{"formula": "HfZrSn2S8", "sg": "P3m1", "case": "+1.6% biaxial strain in the (0001) plane", "xc": "HSE06@PBE", "calculated direct band gap [eV]": 2.568}
{"formula": "NaLiTaNbO₆", "sg": "R3, no. 146", "case": "+0.75% biaxial strain in the (0001) plane", "xc": "GGA-PBEsol", "calculated direct band gap [eV]": 3.114}